PET-MAD gives Lu2(CN2)3 [C2/m] (temperature: 1600) a difference between the largest and the smallest expansion along the cell's axes, from 300 K to 1600 K, in dynamics under a universal potential of 11.4 10⁻⁶/K.
r²SCAN gives Ba3FeMo2O12 [C2/c] a calculated band gap of 1.83 eV.
GGA-PBEsol predicts that Sc3RuC4 [Immm] has a bulk modulus of 197 GPa.
r²SCAN predicts that a (01-12)-oriented Pd5Pt3As16 surface [R-3] (slab: large) has an adsorption energy of H by r2SCAN of -0.17 eV, an adsorption energy of S by r2SCAN of -0.10 eV and an adsorption energy of H less that of S by r2SCAN of -0.07 eV.
r2SCAN+rVV10 predicts that Pb2(BF4)F3 [R-3m] has a volume of 18.1 Å³ per atom.
HSE gives CsBiTe2 [C2/c] a calculated least direct gap of 2.01 eV and a calculated band gap with spin-orbit coupling of 1.28 eV.
r²SCAN gives the (0001) surface of CuAsTe [P-3m1] (slab: large) an adsorption energy of H by r2SCAN of 0.05 eV.
RPBE gives a (1 1 1)-oriented Pt2CuGa surface [P4/mmm] (slab: large) an adsorption energy of H by RPBE of -0.44 eV, an adsorption energy of S by RPBE of -0.91 eV and an adsorption energy of H less that of S by RPBE of 0.47 eV.
r²SCAN predicts that a (11-20)-oriented PbHfO3 surface [R3c] has a surface energy of 1.29 J/m².
HSE06 with spin-orbit coupling where it matters, over all directions gives Mg3Ga2SnO8 [P2/m] (carriers: electrons) a mean electron mass of 0.32 electron masses.
r2SCAN+rVV10 gives BaHf2SnS6 [Pmc2_1] an energy of formation of -1.72 eV per atom.
r2SCAN+rVV10 gives LiNiSn [F-43m] an energy of formation of -0.12 eV per atom.
Experiment gives ReCl3 (R-3m) a density of 4.81 g/cm³ (298 K) and a cohesive energy of 3.65 eV per atom (heats of formation). r2SCAN+rVV10 predicts that ReCl3 [P2_1/m] has a density of 4.82 g/cm³, an energy above competing phases of 11 meV/atom and a cohesive energy of 3.89 eV/atom.
HSE gives Ba4Sr8Ca4LaAsS16 [I4/m] a calculated least direct gap of 1.61 eV and a calculated band gap with spin-orbit coupling of 1.60 eV.
HSE gives BaTmCuS3 [Cmcm] (remark: 4f levels left out) a calculated band gap of 2.08 eV.
r²SCAN predicts that Cu4In3Si4BS16 [P-4] has a calculated band gap of 2.12 eV.
r²SCAN predicts that LaPd2 [Cmcm] has a shear modulus of 26 GPa and a Young's modulus of 73 GPa.
r²SCAN gives WPt10Au4 [C2/m] an energy of formation of -0.06 eV per atom.
r²SCAN gives Lu2RuAl [Amm2] a bulk modulus of 84 GPa.
In experiments on V2O5 (Pmmn), the band gap is 2.34 eV. HSE predicts that V2O5 [P4_2/m] has a calculated band gap of 3.78 eV.
r²SCAN gives Mg5SeS4 [R3m] a density of 2.99 g/cm³, an energy above competing phases of 33 meV/atom and a cohesive energy of 3.89 eV/atom.
r²SCAN gives LaScSiS [Cmcm] a surface energy of the lowest termination of the easiest face of 0.53 J/m² and a work function of the lowest termination of the easiest face of 2.09 eV.
r²SCAN predicts that Y4Sc3Pd4 [Cmc2_1] has an energy of formation of -0.59 eV per atom.
r2SCAN+rVV10 gives Sc2(SeO3)3 [P6_3/m] a bulk modulus of 26 GPa.